Computed values

Calculations on BaTiTeO6 [P312] with r²SCAN yield an enthalpy of formation of -2.45 eV atom⁻¹.
Calculations on rock-salt YS [Fm-3m] with r2SCAN+rVV10 yield an enthalpy of formation of -2.31 eV atom⁻¹.
Calculations on Ba3MgSb2O9 [P6_3/mmc] with r2SCANh yield an enthalpy of formation of -2.54 eV atom⁻¹.
With r²SCAN, we obtain for Fe5Co24 [I-43m] an enthalpy of formation of -0.01 eV atom⁻¹.
Calculations on Na2SiSe3 [Cmc2_1] with r²SCAN yield an enthalpy of formation of -0.98 eV atom⁻¹.
Calculations on AgCuAl2Te4 [I-4] with HSE yield an enthalpy of formation of -0.50 eV atom⁻¹.
With r2SCAN+rVV10, we obtain for BiNiTe [P213] an enthalpy of formation of -0.17 eV atom⁻¹.
Calculations on Cu3TaSe3S [R3m] with r2SCAN+D4 yield an enthalpy of formation of -0.61 eV atom⁻¹.
With r²SCAN, we obtain for ZnAlAsS [Pmm2] an enthalpy of formation of -0.76 eV atom⁻¹.
Calculations on LiSc5In3 [P6_3/mcm] with r²SCAN yield an enthalpy of formation of -0.45 eV atom⁻¹.
Calculations on double perovskite barium indium tantalate with r²SCAN yield an enthalpy of formation of -2.99 eV atom⁻¹.
With r²SCAN, we obtain for Hf2ZnN [Cmcm] an enthalpy of formation of -1.09 eV atom⁻¹.
With r²SCAN, we obtain for Zr3Zn3O [Fd-3m] an enthalpy of formation of -1.07 eV atom⁻¹.
Calculations on CdZnGe2As4 [I-4] with r²SCAN yield an enthalpy of formation of -0.18 eV atom⁻¹.
Calculations on InGa2Sb3 [Cc] with HSE06+D3 yield an enthalpy of formation of -0.16 eV atom⁻¹.
With r²SCAN, we obtain for CaCu2Al3 [P6/mmm] an enthalpy of formation of -0.36 eV atom⁻¹.
Calculations on TlPm3Te2 [C2/c] with r2SCAN+rVV10 yield an enthalpy of formation of -1.34 eV atom⁻¹.
With r²SCAN, we obtain for GdGaO3 [Pnma] an enthalpy of formation of -2.94 eV atom⁻¹.
Calculations on CaPtZn2 [Cmcm] with r²SCAN yield an enthalpy of formation of -0.66 eV atom⁻¹.
Calculations on Ca2ZnO3 [Cmc2_1] with r²SCAN yield an enthalpy of formation of -2.60 eV atom⁻¹.
With r²SCAN, we obtain for Ti8N5 [R-3m] an enthalpy of formation of -1.60 eV atom⁻¹.
With r2SCAN+rVV10, we obtain for K6Mn3Br14 [P3] an enthalpy of formation of -1.51 eV atom⁻¹.
With HSE, we obtain for GaSiO3 [P-31m] an enthalpy of formation of -2.37 eV atom⁻¹.
With r2SCAN+rVV10, we obtain for Y3AlC [Pm-3m] an enthalpy of formation of -0.54 eV atom⁻¹.
Calculations on chalcopyrite lithium aluminum telluride with HSE yield an enthalpy of formation of -0.86 eV atom⁻¹.
Calculations on As2TeS2 [R-3m] with r2SCAN+rVV10 yield an enthalpy of formation of 0.04 eV atom⁻¹.
With HSE, we obtain for monazite-type LaAsO4 [P21/c] an enthalpy of formation of -2.49 eV atom⁻¹. As measured, it has a formation enthalpy of -1556.9 kJ/mol (298 K).
Calculations on NdTa3O9 [P2_1/m] with r2SCAN+rVV10 yield an enthalpy of formation of -3.34 eV atom⁻¹.
Calculations on Ba2PbBi2 [Immm] with r²SCAN yield an enthalpy of formation of -0.89 eV atom⁻¹.
Calculations on Ba4FeTaO8 [Cmmm] with r2SCAN+U yield an enthalpy of formation of -2.99 eV atom⁻¹.
With r²SCAN, we obtain for ZnMnO3 [R-3] an enthalpy of formation of -1.89 eV atom⁻¹.
With HSE, we obtain for yttrium carbodiimide (Y2(CN2)3) [R-3c] an enthalpy of formation of -0.84 eV atom⁻¹.